* reaction Ru(CO)4* → Ru(CO)3* + CO* on Al-terminated RuAl(100) precovered with 3.7 C2H5 per nm², surface cell area 1.07 nm²: harmonic transition-state theory on rev-vdW-DF2 (remark: this method missed its lab check on clean surfaces' barriers; it may split as it lands; the layer rearranges into a higher form than its reference, and a lower one may exist; may be too fast, as any rise to the separated fragments isn't counted) log10 of the forward rate coefficient in s⁻¹ at 200 °C 11.7, log10 of the forward rate coefficient in s⁻¹ at 300 °C 11.8, log10 of the forward rate coefficient in s⁻¹ at 400 °C 11.9